Compound & Space group & Functional & Volume [Å^3/atom] \\
\hline
ScCoCuIn & F$\bar{4}$3m, cubic & DFT (PBEsol) & 15 \\
ordered Al$_{0.75}$Ga$_{0.25}$PS$_3$Se & P1, triclinic & r2SCAN meta-GGA & 24 \\
Ir5RhPt2Al8 & Fmmm & DFT (PBEsol) & 14 \\
La$_2$AsTe & Pmmn, orthorhombic & PET-OMAD-S (machine-learned potential) & 31 \\